First-principles data

(11-20)-oriented trigonal CaTlSbCl6 surface (P312, #149), 14.0 Å thin film | HSEsol | computed smallest direct gap 3.969 eV
Cs2SrZn2S4 (C2/m), (010) surface, 6.1 Å film | PBEsol | computed smallest direct gap 0.956 eV
CdZn4Se4Te (R3m), (11-20) surface, 4.1 Å film | HISS+SOC | computed smallest direct gap 3.512 eV
monoclinic ordered WSe0.5Te1.5 (P21/m, #11), two-dimensional crystal, 1L nanosheet | GW (G0W0@PBEsol) | computed smallest direct gap 1.830 eV
(100)-oriented orthorhombic BaCaZnP2 surface (Cmc21, #36), 6.3 Å thin film | HSE12s+SOC | computed smallest direct gap 1.193 eV
tetragonal Na2MgSnSe4 (I-4, #82) | HISS | computed smallest direct gap 3.062 eV | hole mass (harmonic mean over directions) 0.647 m_e
HRhS2 (Pmn21) | r²SCAN+D3(BJ) | computed smallest direct gap 0.674 eV
orthorhombic ordered GeS0.25Se0.75 (Cmc21, #36), two-dimensional crystal, 2-layer stack | HSE06 | computed smallest direct gap 1.695 eV | hole mass (harmonic mean over directions) 0.286 m_e
(100)-oriented orthorhombic ordered In0.5Al0.5As0.5Sb0.5 surface (Pmn21, #31), 6.5 Å thin film | HSE06 | computed smallest direct gap 1.761 eV
SnGe4Se2Te3 (R3m) | HSE06 | computed smallest direct gap 0.603 eV
(010)-oriented monoclinic Pb4O2SBr2 surface (C2/m, #12), 4.1 Å thin film | r²SCAN+rVV10 | computed smallest direct gap 2.579 eV
CaO2, thin (001)-oriented layer, ca. 14 Å thick | HLE16 | computed smallest direct gap 2.795 eV
Sc6AlN7 (C2/m), (001) surface, 13.8 Å film | HSE06 | computed smallest direct gap 1.697 eV
orthorhombic Sc2BiSbO8 (Cmmm, #65) | HISS | computed smallest direct gap 2.972 eV | hole mass (harmonic mean over directions) 1.613 m_e
(001)-oriented α-GaBr2 surface, 15.0 Å thin film | r2SCAN | computed smallest direct gap 3.566 eV
(010)-oriented monoclinic ordered Cd0.2Hg0.8S surface (Cm, #8), 6.2 Å thin film | HSEsol | computed smallest direct gap 1.811 eV
(010)-oriented orthorhombic Sr2PdO4 surface (Pbam, #55), 14.6 Å thin film | HSE06 | computed smallest direct gap 2.345 eV
monoclinic ZrTeSe4 (P2/m, #10), two-dimensional crystal, 1L nanosheet | r²SCAN+D3(BJ) | computed smallest direct gap 1.214 eV
(010)-oriented monoclinic AgCdInSe3 surface (Cm, #8), 6.4 Å thin film | HSE12s | computed smallest direct gap 2.037 eV
AgCd2AlO4 (I-42m), (100) surface, 7.6 Å film | HSE06 | computed smallest direct gap 1.676 eV
(11-20)-oriented rhombohedral ordered GeS0.2Se0.6Te0.2 surface (R3m, #160), 4.0 Å thin film | PBEsol | computed smallest direct gap 0.966 eV
monoclinic Hf2SnS5Se (Cm, #8) | mTASK | computed smallest direct gap 2.086 eV
hexagonal K6AsBi (P-6m2, #187) | PBEsol (remark: doubtful: the gap is so narrow that the bands may be crossed or inverted) | computed smallest direct gap 0.125 eV
LiInS2 (Pna21), (100) surface, 13.8 Å film | HISS | computed smallest direct gap 3.260 eV; vs measured: bulk LiInS2 (Pna21): band gap = 3.56 eV (298 K)